At the rev-vdW-DF2 level, Al(N(CH3)2)2(iPr-amd) adsorbed on Al/Cu-terminated θ-CuAl2(101) (iPr-amd: N,N'-diisopropylacetamidinate) shows a longest C-N bond length within the adsorbate of 1.49 Å.